Simulation summary

Task: estimate the DFT (PBEsol) result for rutile FeF₂ (P4₂/mnm, no. 136).
Answer: maximum atom-resolved spin moment 3.579 Bohr magnetons
When it is measured, the ordered moment is 4 μB (for Fe, 23 K).

Q: What does PET-OMAD-S (machine-learned potential) give for PbSi₅C₃Ge₃ (P3m1, no. 156)?
A: The bulk modulus B is 100 GPa.